- TiNbMnRu (space group F-43m), (110) surface, 6.5 Å film: LDA (remark: doubtful: it includes the strain energy of another functional's geometry) surface energy per unit area 3.12 J/m²